DFT results

vdW-DF-cx run on RuCoAl₂ (space group P4/mmm) finished: V/N = 12.6 A^3/atom
DFT-PBE run on MgZn₂S₂Se (space group P3m1) finished: unit-cell edge length a = 3.975 Å, lattice constant c = 9.758 Å, crystallographic density D_x = 3.708 g/cm³, average distance from each atom to its closest neighbor = 2.389 Å, shortest Se nearest-neighbour distance = 2.461 Å, longest Se bond length in the first coordination shell = 2.600 Å
DFT-HSE06 run on NiAs-type MnSe finished: net magnetization = 0.00 Bohr magnetons per atom
HSEsol run on BaSrHfTiO6 (space group F-43m) finished: calculated direct gap E_g,dir = 3.896 eV
PET-MAD-S 1.6 (machine-learned potential) run on 2H-CuAlO₂ (space group P6₃/mmc) finished: elastic modulus C44 = 49.32 GPa, ν_H = 0.278, aggregate compressional wave velocity V_P = 7.682 km/s, transverse sound velocity v_t of the polycrystalline aggregate = 4.260 km/s, Debye temperature derived from elastic moduli = 657.5 K
DFT-PBE run on KBiHf2O6 (space group Fm-3m) finished: crystallographic density D_x = 8.167 g/cm³, average distance from each atom to its closest neighbor = 2.245 Å, unit-cell edge length a = 8.292 Å, d_min(Bi–any atom) = 2.932 Å
HSE06@PBE run on ordered Hf₀.₅Zr₀.₅O₂ (space group Pmmn), +2% biaxial strain in the (001) plane finished: calculated bandgap energy = 5.87 eV
HSEsol run on TiSiC2 (space group P3m1), P3m1 order with 38% unlike pairs (remark: doubtful: it includes the strain energy of another functional's geometry) finished: ΔE vs. P63mc order = -4.745 meV/atom